Calculated properties

BEEF-vdW run on VMo3S7Te (space group No. 156), in the unit cell of TaMo3S7Te finished: density of states within about 0.4 eV of the Fermi level = 0.201 states/eV per atom, spin polarisation near the Fermi level = -29.33 %, largest spin moment on one atom = 0.788 μB
r²SCAN run on Cr2TiTaN4 (space group Cm) finished: density of states within about 0.4 eV of the Fermi level = 0.287 states/eV per atom, largest spin moment on one atom = 2.488 μB
GGA-PBEsol run on Pd3NiSn2Sb6 (space group No. 148), biaxially strained by +1.5% in the (10-10) plane finished: density of states within about 0.4 eV of the Fermi level = 0.436 states/eV per atom, energy relative to the unstrained cell = 2.700 meV/atom, mean in-plane stress, positive in tension = 1.350 GPa
r2SCAN+D3(BJ) run on MoSeTe (space group No. 2) finished: density of states within about 0.4 eV of the Fermi level = 0.322 states/eV per atom
rev-vdW-DF2 run on Mo3VS3Se5 (space group No. 156) finished: density of states within about 0.4 eV of the Fermi level = 0.267 states/eV per atom, spin polarisation near the Fermi level = -15.37 %, largest spin moment on one atom = 0.643 μB
r²SCAN run on Cu2HgSnSe2Te2 (space group P1) finished: density of states within about 0.4 eV of the Fermi level = 0.123 states/eV per atom
HSE06+D3(BJ) run on Ti2Pt3S4Se6 (space group No. 156) finished: density of states within about 0.4 eV of the Fermi level = 0.176 states/eV per atom
r2SCAN+rVV10 run on V3Rh2 (space group No. 15) finished: density of states within about 0.4 eV of the Fermi level = 1.072 states/eV per atom
LDA run on Ta3SnO8 (space group No. 3), in the unit cell of V3SnO8 finished: density of states within about 0.4 eV of the Fermi level = 0.262 states/eV per atom
WC run on CrSn2O6 (space group No. 136) finished: density of states within about 0.4 eV of the Fermi level = 0.249 states/eV per atom, spin polarisation near the Fermi level = 99.97 %, largest spin moment on one atom = 1.920 μB
LDA run on As10Te3 (space group No. 166), 1.5 GPa finished: density of states within about 0.4 eV of the Fermi level = 0.184 states/eV per atom
TM run on Mo4GaTe4Se4 (space group No. 216), ε_biax = +1.5% in the (001) plane, all other strains zero finished: density of states within about 0.4 eV of the Fermi level = 0.553 states/eV per atom
HSE06 run on Fe5Ge2 (space group No. 72), biaxially strained by -1% in the (001) plane finished: density of states within about 0.4 eV of the Fermi level = 0.366 states/eV per atom, spin polarisation near the Fermi level = -35.26 %, largest spin moment on one atom = 2.909 μB
rev-vdW-DF2 run on cubic platinum dibismuthide finished: density of states within about 0.4 eV of the Fermi level = 0.426 states/eV per atom
GGA-PBEsol run on MnZn (space group No. 123), parallel magnetic moments finished: density of states within about 0.4 eV of the Fermi level = 0.758 states/eV per atom, spin polarisation near the Fermi level = -36.22 %, largest spin moment on one atom = 2.799 μB [experiment: Mn0.50Zn0.50 (alloy, β1, CsCl type, Pm-3m): ordered moment 3.4 μB (for Mn, canted, total Mn moment, neutron diffraction)]
GGA-PBEsol run on TiRuBi2O8 (space group No. 38) finished: density of states within about 0.4 eV of the Fermi level = 0.383 states/eV per atom